Simulation summary

Formula, Symmetry, System, Method, Remark, Result
AlCd2AgO4(100) slab, "I-42m, no. 121", 5.1 Å slab, r2SCAN+rVV10, -, electron affinity 5.20 eV
Co2Se3 (cobalt sesquiselenide), "R-3c, no. 167", "(0001) surface, 5.2 Å slab", HSE06, doubtful: it includes the strain energy of another functional's geometry, surface energy 0.58 J/m2
Ga2B5P6Sb, "R3m, no. 160", "neutral missing boron atom (site 5 of 5), periodic cell with 42 atoms", HSE06, doubtful: a label or description may not fit the structure that was computed, calculated widest gap near the Fermi level 0.794 eV; calculated gap between filled and empty levels 0.000 eV
Hf3InN2, P63/mmc, "Al substituting for In, 1 in 6", HSE06, doubtful: it includes the strain energy of another functional's geometry, substitution energy -0.24 eV
AuPt5Ca8, "I-4, no. 82", "neutral missing platinum atom (site 1 of 2), periodic cell with 28 atoms", optPBE-vdW, -, density of states within about 0.4 eV of the Fermi level 0.420 states/eV per atom
InPd7Sb2As2, "C2/m, no. 12", "neutral arsenic-on-palladium antisite defect (12-fold site), periodic cell with 48 atoms", HSE06, -, density of states within about 0.4 eV of the Fermi level 0.270 states/eV per atom
Al4La3, "Immm, no. 71", -, r²SCAN, -, volume 28.2 Å³/atom
Ag3Te2, P-421m, "(001) surface, 10.2 Å film", MS-B86bl, -, density of states within about 0.2 eV of the Fermi level 0.618 states/eV per atom
NiRu2Mo, -, "(100)-oriented film, approximately 8 Å in thickness, {11-20}-oriented in the parent hexagonal frame, cobalt in place of the outermost nickel", GGA-PBEsol, -, mean distance to the nearest neighbour 2.513 Å; height between the outermost atoms 6.582 Å; distance from a replaced site to the nearest atom of the rest of the film 2.418 Å
V3SrO8(100) slab, "C2/m, no. 12", 12.9 Å slab, r²SCAN, -, surface energy 1.11 J/m2
CoSb2F12 (cobalt(II) hexafluoroantimonate), "P-1, no. 2", "2D slab, 1-layer-thick film", PBEsol+DMFT, -, largest lasting moment of a d shell in the paramagnet 2.928 μB; largest instantaneous moment of a d shell 2.941 μB
Mn3Pd7, C2/m, -, MACE-MPA-0 (machine-learned potential), not the ground state, energy of formation -0.26 eV/atom
CdAg2SiS3Te(010) slab, "Cm, no. 8", 15.7 Å slab, HSE06, -, electron affinity 4.07 eV
Pd7Nb(100) slab, "I4/mmm, no. 139", 9.8 Å slab, HSE06, -, work function 4.73 eV
Pt3Ba, "R-3m, no. 166", -, PET-OMat-S (machine-learned potential), -, bulk modulus 72 GPa
Ga2AuPt2(100) slab, "P4/mbm, no. 127", 7.4 Å slab, LDA, -, work function 5.15 eV
Sc3RhGaAl2Sn2, Amm2, "(010) surface, 17.9 Å film", r²SCAN, -, density of states within about 0.2 eV of the Fermi level 0.366 states/eV per atom
tetragonal calcium tungsten oxide, -, "manganese dopant on a calcium site, 1 of 8 replaced", r2SCAN+rVV10, -, net spin moment of the cell 5 μB; largest spin moment on one atom 4.534 μB
Zn3S2Se, "P3m1, no. 156", "neutral selenium interstitial, periodic cell with 24 atoms", r²SCAN, -, largest shift of a host atom 1.476 Å
Al5Co4Ta(101) slab, "P4/mmm, no. 123", 8.3 Å slab, r2SCAN-L, doubtful: it includes the strain energy of another functional's geometry, surface energy 2.75 J/m2
Al4In8P6Sb5As, "Cm, no. 8", -, r²SCAN, -, mean distance from As to its 4 nearest neighbours 2.558 Å; mean distance from Sb to its 4 nearest neighbours 2.743 Å
HfY2P3, "P-3m1, no. 164", "strontium dopant on an yttrium site, 1 of 8 replaced", rev-vdW-DF2, doubtful: it includes the strain energy of another functional's geometry, substitution energy 1.47 eV
Hf2PdAu3, P4mm, "Ti substituting for Hf (next to 9 Au and 1 Pd), 1 in 8", GGA-PBEsol, -, substitution energy 0.45 eV
Al2Ga3InAs6, "Pm, no. 6", "neutral indium-on-gallium antisite defect (site 1 of 3), periodic cell with 48 atoms", HSE06, -, calculated widest gap near the Fermi level 1.369 eV; calculated gap between filled and empty levels 1.369 eV
Al2Pd9Nb, "P4/mmm, no. 123", -, WC, -, density of states within about 0.4 eV of the Fermi level 0.482 states/eV per atom
V2MnPd6, C2/m, -, r²SCAN, -, shortest distance between two atoms 2.596 Å
LaFeSi2, Cmcm, -, GGA-PBEsol, -, lattice constant a 4.116 Å; lattice constant b 16.94 Å; lattice constant c 4.016 Å; density 5.952 g/cm³; mean distance to the nearest neighbour 2.499 Å; shortest distance between two atoms 2.249 Å
Hf2BiNaO6, "R3, no. 146", "neutral sodium-on-hafnium antisite defect (site 2 of 2), periodic cell with 40 atoms", HISS, -, calculated widest gap near the Fermi level 2.422 eV; calculated gap between filled and empty levels 1.617 eV; net spin moment of the cell 1 μB; largest spin moment on one atom 0.238 μB
Zr2N2BrI, "Pmm2, no. 25", -, HSE06+D3, -, calculated band gap 2.33 eV
AlZnAg2Y4(10-10) slab, "R-3m, no. 166", 4.4 Å slab, GGA-PBEsol, -, work function 3.26 eV
AlGa2BAs4(010) slab, "Cm, no. 8", 9.6 Å slab, LDA, -, ionization energy 5.08 eV
Rh3Ca2P, "R-3m, no. 166", "nickel dopant on a rhodium site, 1 of 12 replaced", SCAN+rVV10, doubtful: it includes the strain energy of another functional's geometry, substitution energy 0.57 eV